## Mg at the Σ5 (210)[001] symmetric tilt grain boundary of Rh (fcc), occupying Rh lattice sites, 3.1 solutes per nm²
DFT-r2SCAN results
closest Mg-Rh approach: 2.82 Å
magnesium solute charge by Bader partitioning: 1.61 e
normal expansion relative to the clean grain boundary: 0.08 Å